crystal, space group, system, method, remark, result, experiment
ordered Ga0.2Al0.8As (010) surface, "Cm, monoclinic", thickness t = 8.0 Å, GGA-PBEsol, -, ionization potential 5.32 eV, -
Ge2BiSbTe5, "Cm, monoclinic", -, GGA-PBE, -, energy of mixing from Ge2Sb2Te5 and Ge2Bi2Te5 in the Cm structure 2.280 meV/atom, -
LaAu, "Pm-3m, cubic", -, RPBE, doubtful: it includes the strain energy of another functional's geometry, formation energy -0.75 eV per atom, -
A-type yttria, "P-3m1, trigonal", "neutral Y vacancy, biaxially strained by +1% in the (0001) plane, supercell of 30 atoms, oxygen-rich", GGA-PBE, -, formation energy 4.00 eV, -
LiBC5 (010) surface, "Amm2, orthorhombic", thickness t = 3.8 Å, GGA-PBEsol, -, work function 5.68 eV, -
Ti2TaNbO8, "Immm, orthorhombic", -, MACE-MPA-0 (machine-learned potential), -, shear modulus (Hill average) 78.00 GPa; Young's modulus (Hill average) 206.6 GPa; highest zone-centre vibration of the computed cell 608.9 cm⁻¹; energy of mixing from TiNbO4 and TiTaO4 in the Cmmm structure -3.734 meV/atom; Poisson's ratio (Hill average) 0.324; longitudinal speed of sound in a polycrystal 7.071 km/s, -
Ba2SrHfTi2O9, "P3m1, trigonal", -, WC, -, calculated band gap 2.16 eV, -
WRuN, "P4/nmm, tetragonal", -, PBE+rVV10L, doubtful: it includes the strain energy of another functional's geometry, formation energy -0.09 eV per atom, -
CoAgAl, "P3m1, trigonal", -, MACE-MPA-0 (machine-learned potential), -, elastic constant C44 34.52 GPa; Poisson's ratio (Hill average) 0.348; longitudinal speed of sound in a polycrystal 4.632 km/s; transverse speed of sound in a polycrystal 2.238 km/s; elastic Debye temperature 308.2 K, -
orthorhombic platinum silicide (001) surface, "Pnma, orthorhombic", thickness t = 5.9 Å, GGA-PBE, -, work function 4.68 eV, PtSi (Pnma): work function 4.97 eV
SnCu, -, "(10-10) film, thickness ~7 Å, Al replacing the outermost Sn atoms", r²SCAN, -, work function 4.27 eV, -
ThNi2, "Fd-3m, cubic", "substitutional Pt impurity at the Ni site, on 1 of 16 sublattice sites", r²SCAN, -, density of states within about 0.4 eV of the Fermi level 0.963 states/eV per atom, -
Pt3PdSi4, Pm, "As substituting for Si (site 3 of 4), 1 in 16", GGA-PBEsol, -, density of states within about 0.4 eV of the Fermi level 0.269 states/eV per atom, -
TiS2, P-3m1, -, GGA-PBE, -, mean Fermi velocity 3.411 10⁵ m/s, -
B19′ NiTi, -, "ε_biaxial = -1.5%, strain plane (010)", r²SCAN, -, density of states within about 0.4 eV of the Fermi level 0.725 states/eV per atom, -
SnHf2TiO8, P3m1, -, GGA-PBEsol, -, formation energy -2.75 eV per atom, -